| Formula | Symmetry | Theory | Elastic-constant Debye temperature TD [K] |
|---|---|---|---|
| ruthenium iron iridium silicide RuFeIrSi | F4̄3m, No. 216 | PBEsol | 423.0 |